Calculated properties

Mn$_{3}$GeC (space group R-3m, rhombohedral) was studied in revTPSS, where its largest atomic moment equals 1.50 μB, its magnetisation equals 0.00 T, its size of the spin polarisation at Fermi level equals 0.00 % and its lead of parallel spins over the best other order equals -33 meV per magnetic atom.
Within r²SCAN, alpha-Zr (treated as non-magnetic) is found to have a density of 6.44 g/cm³, a cohesive energy of 5.67 eV/atom and a states at Fermi level of 0.766 per eV per atom. Experiment gives Zr (P63/mmc) a density of 6.44 g/cm³ (298 K) and a cohesive energy of 609 kJ/mol (atomisation enthalpy).
Within rev-vdW-DF2, SnGeSe2 (space group Pmc21) is found to have a density of 5.72 g/cm³ and an energy above competing phases of 10 meV/atom.
Within r²SCAN, the (11-20) facet of Ag$_{6}$MgF$_{12}$ (space group R-3, rhombohedral) is found to have a surface energy of 0.30 J/m².
Within r²SCAN, AgZn$_{2}$GaS$_{4}$ (space group Pmn2$_{1}$, orthorhombic) is found to have a volume of 20.6 Å³ per atom.
Within PBEsol+DMFT at 600 K with a fixed double counting, paramagnetic, MnCoAl$_{5}$ (space group P4/mmm, tetragonal) is found to have a paramagnet's gap by DMFT of 0.0 eV, a largest instantaneous local moment along one axis by DMFT of 3.01 μB and a paramagnet's largest lasting local moment along one axis by DMFT of 2.65 μB.
Within r2SCAN+rVV10, rock-salt SrSe is found to have a binding energy of a hydrogen-like donor of 76.8 meV, an orbital radius of a hydrogen-like donor of 9.4 Å and a static permittivity that screens a point charge of 10.2.
Within the RPA on the volume (on r2SCAN's orbitals), CaAg$_{4}$Ga$_{2}$ (space group I4/mmm, tetragonal) is found to have a volume by the RPA of 18.58 Å³ per atom.